Ni(111) with adsorbed CH₃NHCCH₂; rev-vdW-DF2; d_min(C–Ni), adsorbate C to surface Ni 1.89 Å; d_min(N–Ni), adsorbate N to surface Ni 2.00 Å; C–C bond distance in the adsorbate 1.42 Å; d_max(C-N) within the adsorbate 1.47 Å